Calculated properties

HfSi2O6 (C222), +1.5% shear strain between [001] and [100]
functional: PET-OMat-S (machine-learned potential)
energy difference ΔE with respect to the unstrained lattice: -0.019 meV/atom
shear stress: 0.110 GPa

Ir<sub>2</sub>CoNi<sub>5</sub>Si<sub>8</sub> (Pm), +2% uniaxial strain along [010], other dimensions held
functional: MACE-MPA-0 (machine-learned potential)
energy difference ΔE with respect to the unstrained lattice: 2.687 meV/atom
uniaxial stress (+ tensile, − compressive): 3.354 GPa

Sr<sub>2</sub>FeO<sub>3</sub>Cl (P4/nmm), +3% uniaxial strain along [110]
functional: PET-OMat-S (machine-learned potential)
energy difference ΔE with respect to the unstrained lattice: 6.742 meV/atom
uniaxial stress (+ tensile, − compressive): 4.356 GPa

ordered Sn<sub>0.5</sub>Si<sub>0.5</sub>O<sub>2</sub> (Cmmm), -4.5% biaxial strain in the (100) plane, other dimensions held
functional: DFT (PBE)
energy difference ΔE with respect to the unstrained lattice: 77.37 meV/atom
average in-plane stress (σ<sub>xx</sub> + σ<sub>yy</sub>)/2 (tensile > 0): -29.94 GPa

rutile TiO<sub>2</sub>, +3.6% biaxial strain in the (001) plane, other dimensions held
functional: GFN1-xTB (tight binding)
energy difference ΔE with respect to the unstrained lattice: 19.31 meV/atom
average in-plane stress (σ<sub>xx</sub> + σ<sub>yy</sub>)/2 (tensile > 0): 8.247 GPa

ZrTiS<sub>2</sub>Se<sub>2</sub> (P3m1), -4.5% biaxial strain in the (0001) plane, other dimensions held
functional: PBE+D3(BJ)
energy difference ΔE with respect to the unstrained lattice: 44.12 meV/atom
average in-plane stress (σ<sub>xx</sub> + σ<sub>yy</sub>)/2 (tensile > 0): -7.610 GPa

ordered ZrSe<sub>1.5</sub>S<sub>0.5</sub> (Cm), +1% biaxial strain in the (100) plane, other dimensions held
functional: DFT-LDA
energy difference ΔE with respect to the unstrained lattice: 2.239 meV/atom
average in-plane stress (σ<sub>xx</sub> + σ<sub>yy</sub>)/2 (tensile > 0): 1.522 GPa

ordered RuGe<sub>0.5</sub>Si<sub>0.5</sub> (P2<sub>1</sub>), +1.5% biaxial strain in the (001) plane, other dimensions held
functional: PET-OMat-S (machine-learned potential)
energy difference ΔE with respect to the unstrained lattice: 7.331 meV/atom
average in-plane stress (σ<sub>xx</sub> + σ<sub>yy</sub>)/2 (tensile > 0): 5.421 GPa

CSi<sub>3</sub> (P-4m2), +4.5% shear strain between [100] and [001]
functional: DFT (PBEsol)
remark: doubtful: it includes the strain energy of another functional's geometry
energy difference ΔE with respect to the unstrained lattice: 10.11 meV/atom

YNbO<sub>4</sub> (P2<sub>1</sub>/c), -1% biaxial strain in the (100) plane
functional: PET-OMAD-S (machine-learned potential)
energy difference ΔE with respect to the unstrained lattice: 2.397 meV/atom
average in-plane stress (σ<sub>xx</sub> + σ<sub>yy</sub>)/2 (tensile > 0): -2.974 GPa

Ga<sub>6</sub>P<sub>5</sub>As (Pmm2), +0.8% biaxial strain in the (100) plane
functional: MACE-MPA-0 (machine-learned potential)
energy difference ΔE with respect to the unstrained lattice: 1.325 meV/atom
average in-plane stress (σ<sub>xx</sub> + σ<sub>yy</sub>)/2 (tensile > 0): 1.244 GPa

AgCu<sub>11</sub>Al<sub>4</sub> (P-4m2), +0.5% biaxial strain in the (001) plane
functional: EAM (force field)
remark: doubtful: it relaxed to a cell whose proportions differ from the given one's by over 8%
energy difference ΔE with respect to the unstrained lattice: 0.080 meV/atom
average in-plane stress (σ<sub>xx</sub> + σ<sub>yy</sub>)/2 (tensile > 0): 0.183 GPa

Sn<sub>2</sub>Pt<sub>2</sub>S<sub>7</sub>Se (Cm), -3% uniaxial strain along [010], other dimensions held
functional: PET-OMAD-S (machine-learned potential)
energy difference ΔE with respect to the unstrained lattice: 5.341 meV/atom
uniaxial stress (+ tensile, − compressive): -2.651 GPa

ScCdInO<sub>4</sub> (R3m), +2.4% biaxial strain in the (0001) plane
functional: SevenNet-l3i5+D3(BJ) (machine-learned potential)
energy difference ΔE with respect to the unstrained lattice: 11.72 meV/atom
average in-plane stress (σ<sub>xx</sub> + σ<sub>yy</sub>)/2 (tensile > 0): 5.397 GPa

Rb2AgInCl6 double perovskite (Fm-3m), -1.5% biaxial strain in the (001) plane, other dimensions held
functional: r2SCAN meta-GGA
energy difference ΔE with respect to the unstrained lattice: 3.600 meV/atom
average in-plane stress (σ<sub>xx</sub> + σ<sub>yy</sub>)/2 (tensile > 0): -1.257 GPa

LiScSTe (Pmm2), -3% biaxial strain in the (001) plane, other dimensions held
functional: DFT (PBEsol)
energy difference ΔE with respect to the unstrained lattice: 20.73 meV/atom
average in-plane stress (σ<sub>xx</sub> + σ<sub>yy</sub>)/2 (tensile > 0): -5.118 GPa

NbSF<sub>2</sub> (P4/mmm), -3% biaxial strain in the (001) plane
functional: SevenNet-l3i5 (machine-learned potential)
energy difference ΔE with respect to the unstrained lattice: 30.84 meV/atom
average in-plane stress (σ<sub>xx</sub> + σ<sub>yy</sub>)/2 (tensile > 0): -8.687 GPa

Co<sub>3</sub>Pt<sub>2</sub>Ni<sub>3</sub> (P-4m2), +1.6% biaxial strain in the (001) plane, other dimensions held
functional: EAM (force field)
energy difference ΔE with respect to the unstrained lattice: 7.480 meV/atom
average in-plane stress (σ<sub>xx</sub> + σ<sub>yy</sub>)/2 (tensile > 0): 6.152 GPa

Ba<sub>2</sub>HfO<sub>4</sub> (I4/mmm), -3% uniaxial strain along [001]
functional: PET-OMat-S (machine-learned potential)
energy difference ΔE with respect to the unstrained lattice: 8.167 meV/atom
uniaxial stress (+ tensile, − compressive): -5.324 GPa

ordered KCl<sub>0.5</sub>Br<sub>0.5</sub> (R-3m), +1.6% biaxial strain in the (0001) plane
functional: MACE-MPA-0 (machine-learned potential)
energy difference ΔE with respect to the unstrained lattice: 1.516 meV/atom
average in-plane stress (σ<sub>xx</sub> + σ<sub>yy</sub>)/2 (tensile > 0): 0.431 GPa

tetragonal ZrO<sub>2</sub>, -0.8% biaxial strain in the (001) plane
functional: MACE-MPA-0 (machine-learned potential)
energy difference ΔE with respect to the unstrained lattice: 2.367 meV/atom
average in-plane stress (σ<sub>xx</sub> + σ<sub>yy</sub>)/2 (tensile > 0): -4.069 GPa

K<sub>2</sub>Hg<sub>3</sub>Ge<sub>2</sub>S<sub>8</sub> (C2), +3% uniaxial strain along [100]
functional: CHGNet 0.3.0 (machine-learned potential)
energy difference ΔE with respect to the unstrained lattice: 0.704 meV/atom
uniaxial stress (+ tensile, − compressive): 0.293 GPa

ScLuO<sub>3</sub> (P3m1), +2.4% biaxial strain in the (0001) plane, other dimensions held
functional: SevenNet-l3i5+D3(BJ) (machine-learned potential)
energy difference ΔE with respect to the unstrained lattice: 17.61 meV/atom
average in-plane stress (σ<sub>xx</sub> + σ<sub>yy</sub>)/2 (tensile > 0): 9.463 GPa

MoSeTe (P6<sub>3</sub>mc), +0.5% biaxial strain in the (0001) plane
functional: PET-OMat-S+D3(BJ) (machine-learned potential)
energy difference ΔE with respect to the unstrained lattice: 0.646 meV/atom
average in-plane stress (σ<sub>xx</sub> + σ<sub>yy</sub>)/2 (tensile > 0): 0.943 GPa

In6As5N (P31m), +1.2% biaxial strain in the (0001) plane
functional: PET-OMat-S+D3(BJ) (machine-learned potential)
energy difference ΔE with respect to the unstrained lattice: 2.748 meV/atom
average in-plane stress (σ<sub>xx</sub> + σ<sub>yy</sub>)/2 (tensile > 0): 1.394 GPa

ordered Ge<sub>0.5</sub>Si<sub>0.5</sub>O<sub>2</sub> (P-42<sub>1</sub>m), +2% biaxial strain in the (001) plane
functional: CHGNet 0.3.0 (machine-learned potential)
energy difference ΔE with respect to the unstrained lattice: 8.017 meV/atom
average in-plane stress (σ<sub>xx</sub> + σ<sub>yy</sub>)/2 (tensile > 0): 6.881 GPa

AlB<sub>2</sub>N<sub>2</sub>P (Cm), +0.5% biaxial strain in the (001) plane
functional: PBE+D3(BJ)
energy difference ΔE with respect to the unstrained lattice: 0.374 meV/atom
average in-plane stress (σ<sub>xx</sub> + σ<sub>yy</sub>)/2 (tensile > 0): 1.089 GPa

PbSnAs2 (R3m), +0.8% biaxial strain in the (0001) plane
functional: PBE+D3(BJ)
energy difference ΔE with respect to the unstrained lattice: 0.822 meV/atom
average in-plane stress (σ<sub>xx</sub> + σ<sub>yy</sub>)/2 (tensile > 0): 0.555 GPa

MoNbAg2Al4 (Pmm2), biaxial ε∥ = -2.4%, (100) plane
functional: PET-MAD-S 1.6 (machine-learned potential)
energy difference ΔE with respect to the unstrained lattice: 12.82 meV/atom
average in-plane stress (σ<sub>xx</sub> + σ<sub>yy</sub>)/2 (tensile > 0): -5.526 GPa

Bi<sub>5</sub>Sb<sub>3</sub>Se<sub>12</sub> (Pm), +5.4% shear strain between [100] and [010]
functional: GFN1-xTB (tight binding)
energy difference ΔE with respect to the unstrained lattice: 8.434 meV/atom
shear stress: 2.058 GPa

CsCl-type RbI, +1% biaxial strain in the (001) plane
functional: RPBE
energy difference ΔE with respect to the unstrained lattice: 0.685 meV/atom
average in-plane stress (σ<sub>xx</sub> + σ<sub>yy</sub>)/2 (tensile > 0): 0.216 GPa

CsRbZrCl<sub>6</sub> (F-43m), -0.8% uniaxial strain along [110]
functional: DFT (PBE)
energy difference ΔE with respect to the unstrained lattice: 0.129 meV/atom
uniaxial stress (+ tensile, − compressive): -0.102 GPa